LDA run on orthorhombic AgCuO₄ (space group Imma), -2% [010] uniaxial strain finished: calculated band-gap energy = 0.0 eV